- VSSe (P-3m1): vdW-DF-cx magnetic moment per atom 0.2 μB per atom
- tetragonal Ba<sub>2</sub>VTaO<sub>6</sub> (P4/mmm): PBEsol enthalpy of formation -2.9 eV/atom
- Ge2Si (I-4m2), +2% biaxial strain in the (001) plane, other dimensions held: Tersoff (force field) energy difference ΔE with respect to the unstrained lattice 10.07 meV per atom, direction-averaged in-plane stress σ<sub>ip</sub> (positive for tension) 3.560 GPa
- Hf2NbTi3C6 (C2/m), -2.4% biaxial strain in the (001) plane: PBE density of electronic states g(E) within roughly 0.4 eV on either side of the Fermi level 0.209 states/eV per atom, energy difference ΔE with respect to the unstrained lattice 26.32 meV per atom, direction-averaged in-plane stress σ<sub>ip</sub> (positive for tension) -15.87 GPa
- orthorhombic Ga<sub>3</sub>SbAs<sub>2</sub> (Imm2): PET-MAD-S 1.6 (machine-learned potential) G<sub>VRH</sub> 36.80 GPa, VRH Young's modulus 91.10 GPa
- rhombohedral In<sub>2</sub>TeSe (R3m): HSE06@PBE (remark: doubtful: the gap is so narrow that the bands may be crossed or inverted) calculated direct band gap 0.168 eV
- CePdGa6 (P4/mmm), -3% biaxial strain in the (100) plane: PBEsol energy difference ΔE with respect to the unstrained lattice 16.04 meV per atom, direction-averaged in-plane stress σ<sub>ip</sub> (positive for tension) -5.082 GPa
- monoclinic RuNiSi<sub>2</sub> (P2<sub>1</sub>), (100) in-plane biaxial strain of +1.6%: r2SCAN softest optical mode frequency at q = 0 (negative if unstable) 133.6 cm-1